## C2 Nb2 Ti1 (#15), isolated N impurity
DFT (r2SCAN) results
solution energy of N on the C site: -2.75 eV
ΔH_sol(N on C site) at saturation: 0.59 eV
ΔV per N-for-C substitution: -2.1 Å³

## Nd3Ni2Ga3 (Cmcm)
DFT (r2SCAN) results
remark: 4f levels left out
theoretical E_gap: 0.0 eV

## La17 O36 Ru1 Sc6 (#1)
DFT (r2SCAN) results
theoretical E_gap: 0.9 eV

## tetragonal LaVO4 (I41/amd), (310) surface
DFT (r2SCAN) results
surface energy σ: 0.7 J/m^2